{"formula": "Ni", "sg": "Fm-3m", "case": "B trapped at a vacancy, ferromagnetic, vacancies in equilibrium, under 1 bar each of B2H6 and H2, if no compound forms", "xc": "r²SCAN on rescaled RPBE geometries", "remark": "not checked against measurements; this functional tends to overestimate metals' moments; beyond the dilute limit, so only a formal value", "log10 of the equilibrium concentration of dissolved B in atoms per host atom at 400 °C": 0.4, "log10 of the equilibrium concentration of dissolved B in atoms per host atom at 800 °C": 3.0}